DFT results

Calculations on a free-standing (110) film of 8 cation layers cut from polar orthorhombic (Pca21) ZrO2 (polar axis c, 2×1 cell, bare) with r²SCAN+rVV10 (remark: not checked against measurements) yield an average nearest-neighbour bond length in cation plane 1 counted inwards from the surface (mean of upper and lower faces) of 2.075 Å, an average nearest-neighbour bond length in cation plane 2 counted inwards from the surface (mean of upper and lower faces) of 2.143 Å, an average nearest-neighbour bond length in cation plane 3 counted inwards from the surface (mean of upper and lower faces) of 2.144 Å and an average nearest-neighbour bond length in cation plane 4 counted inwards from the surface (mean of upper and lower faces) of 2.148 Å.

Calculations on a freestanding (100)-oriented HfO₂ thin film 6 cation layers thick, cut from the ferroelectric orthorhombic Pca2_1 phase (polar axis c, with 1 H2O taken up on each face per 25 Å² cell) with r²SCAN+rVV10 (remark: not checked against measurements) yield an average nearest-neighbour bond length in cation plane 1 counted inwards from the surface (mean of upper and lower faces) of 2.103 Å, an average nearest-neighbour bond length in cation plane 2 counted inwards from the surface (mean of upper and lower faces) of 2.125 Å and an average nearest-neighbour bond length in cation plane 3 counted inwards from the surface (mean of upper and lower faces) of 2.129 Å.

Calculations on a substrate-free Hf₀.₅Zr₀.₅O₂ film 7 cation layers thick, cut parallel to the (011) plane of the non-polar Pbcn crystal (indexed on a 4.9 × 5.7 × 5.2 Å cell, Hf and Zr in alternate planes, bare) with r²SCAN+rVV10 (remark: not checked against measurements) yield an average bond length d_avg in cation layer 1 counted from the side where the vacuum level is higher of 2.015 Å, an average bond length d_avg in cation layer 2 counted from the side where the vacuum level is higher of 2.066 Å, an average bond length d_avg in cation layer 3 counted from the side where the vacuum level is higher of 2.092 Å, an average bond length d_avg in cation layer 4 counted from the side where the vacuum level is higher of 2.084 Å, an average bond length d_avg in cation layer 5 counted from the side where the vacuum level is higher of 2.093 Å and an average bond length d_avg in cation layer 6 counted from the side where the vacuum level is higher of 2.070 Å.